First-principles data

formula  symmetry  case  method  Ir Mössbauer isomer shift with respect to iridium metal [mm/s]
La2IrSn2  C2/m  193Ir Mössbauer spectrum  DFT-r2SCAN  0.81
trigonal Ca6IrPt  P-31c  193Ir Mössbauer spectrum  DFT-r2SCAN  2.75